First-principles data

UP2S7 [Fddd]
functional: r2SCAN+rVV10
electron m* (∥ b): 26 mₑ
effective electron mass in the a direction: 35 mₑ

CdZnS2 [P-4m2]
functional: r2SCAN meta-GGA
m_e* in the ab plane: 0.18 mₑ
electron effective mass m_e* along the c direction: 0.19 mₑ

NaMgBr3 [P-6c2]
functional: r2SCAN+rVV10
m_e* in the ab plane: 0.34 mₑ
electron effective mass m_e* along the c direction: 0.29 mₑ

monoclinic Li3GaF6
functional: r2SCAN meta-GGA
electron effective mass at 9° from [101]: 0.77 mₑ
electron effective mass perpendicular to that direction: 0.73 mₑ

Li2AlRhO4 [C2/m]
functional: r2SCAN meta-GGA
effective mass of electrons at an angle of 4° to the crystallographic c axis: 0.65 mₑ
electron m* (∥ b): 1.4 mₑ
effective mass of electrons at an angle of 4° to the normal of the (100) plane: 23 mₑ

Li3Tl3ZnBr8 [R-3m]
functional: r2SCAN+rVV10
m_e* in the ab plane: 0.47 mₑ
electron effective mass m_e* along the c direction: 0.39 mₑ

Tl3TiCl7 [Cm]
functional: r2SCAN+rVV10
effective mass of electrons at an angle of 19° to the crystallographic c axis: 4.0 mₑ
electron m* (∥ b): 4.6 mₑ
effective mass of electrons at an angle of 19° to the normal of the (100) plane: 6.3 mₑ

Rb3La3NpSe8 [R-3m]
functional: r2SCAN+rVV10
m_e* in the ab plane: 3.6 mₑ